{"formula": "HfO₂", "sg": "No. 29", "case": "Si–vacancy complex (Si(Hf)–V(O)), charge -3, spin 1/2, on the O site with 3 Hf at a mean 2.10 Å, about C1 symmetry, nucleus: Si with 2 O at 1.76 to 1.79 Å and 2 Hf at 2.59 to 2.83 Å, part of the defect and with the most spin", "xc": "PBEsol on HSE06 geometries", "remark": "the electron may be partly the host's own", "Voronoi spin population of the atom [electrons]": 0.249}